Simulation summary

optB88-vdW//r²SCAN+rVV10 run on amorphous HfO2 with 6.7×10¹⁴ OH/cm², reaction [C4H10O3P]H* + Hf(MeCp)2Me(OMe) → [C4H10O3P]Hf(MeCp)2(OMe)* + CH4 (Hf(MeCp)2Me(OMe) = methoxo(methyl)bis(methylcyclopentadienyl)hafnium) at a full inhibitor layer of butylphosphonic acid (bound by BuPO3H2 + OH* → PC4H10O3* + H2O; 3.3 per nm²), 1.19 nm² surface unit cell (remark: not checked against measurements; one patch of a glass that a learned potential made; other bonds change too) finished: ΔE_rxn (separated reactants → adsorbed products) = -1.50 eV, reaction energy between isolated reactants and isolated products = -2.18 eV
scalar-relativistic r²SCAN run on isolated H⁰–W⁰ atom pair, spin-polarized (unrestricted), lowest state found finished: expectation value of S² at a separation of 0.7 Å = 8.75, expectation value of S² at a separation of 0.8 Å = 8.75, expectation value of S² at a separation of 0.9 Å = 8.75, expectation value of S² at a separation of 1 Å = 8.76, expectation value of S² at a separation of 1.1 Å = 8.76, expectation value of S² at a separation of 1.2 Å = 8.76
HISS + transition-state theory with r²SCAN prefactors run on two H sitting in one O vacancy of amorphous In-Ga-Zn oxide having In:Ga:Zn = 2:1:2, averaged over sites (remark: a learned potential made the glass; not checked against measurements) finished: base-10 logarithm of the transition-state-theory rate (per second) of the lowest-barrier H hop between metal neighbors, q = 0, 100 °C = 4.5, base-10 logarithm of the transition-state-theory rate (per second) of the lowest-barrier H hop between metal neighbors, q = 0, 250 °C = 7.0, base-10 logarithm of the transition-state-theory rate (per second) of the lowest-barrier H hop between metal neighbors, q = 0, 400 °C = 8.3
RPBE run on Pt2Al3 (P-3m1, no. 164), substitutional Pt on the Al sublattice paired with a single Al vacancy (remark: the same calculation in r2SCAN missed its lab check on diffusion in compounds; its lowest form is 2 × Al vacancy plus Pt interstitial; a lower path may exist) finished: migration barrier along c = 1.24 eV, activation energy for diffusion along c (formation + migration), stoichiometric crystal at 300 °C = 4.90 eV, saddle-point energy relative to the unreconstructed defect, along c = 1.01 eV
r²SCAN with semicore states run on InGaZnO4 quenched into the amorphous state at 3 K ps⁻¹, Zn atom (bonded to 5 O at 1.91 to 2.41 Å), defect-free, melt-quenched sample 8 (remark: such values missed their lab check; a learned potential made the glass) finished: ⁶⁷Zn quadrupolar coupling constant C_Q = 28.4 MHz
PBE0-D3(BJ) on r²SCAN+rVV10 geometries run on amorphous SiBCN network in which 8% of the atoms are hydrogen (simulation cell Si28B24N54C8H10), reaction B-C + H2 → B-H + H-C of one molecule with one B-C bond, one representative reaction site, r(B–C) = 1.61 Å, first shell of attacked B: 2 N + 1 C, of leaving C: 1 B + 3 Si, at 102°, 110° and 132° from the C–B bond (remark: the glass is a bond-switching model; this glass's gap and easiest reactions may be those of defects) finished: calculated Γ-point band gap of the cell before the molecule is introduced = 4.30 eV, calculated Γ-point band gap of the supercell in the pre-reaction complex = 4.29 eV, calculated E_g (Γ point, TS) = 4.27 eV, calculated E_g (supercell, Γ, product state) = 4.30 eV
B2GP-PLYP-D3(BJ)//ωB97X-D3(BJ) run on gas-phase dissociative electron attachment e⁻ + ZnEt(OSiH3) → ZnEt + SiH3O⁻ (remark: not checked against measurements) finished: 0 K thermochemical threshold energy = 1.48 eV
r²SCAN on r²SCAN+rVV10 geometries run on GeS2 glass, reaction Ge-S + H2O → Ge-OH + H-S of one molecule with one Ge-S bond, mean of representative bonds, n = 3 (remark: the same calculation in r2SCAN+rVV10 missed its lab check on reaction energies; a learned potential made the glass) finished: ΔE_r with respect to the isolated gas molecule and the empty glass host (exothermic if < 0) = 0.52 eV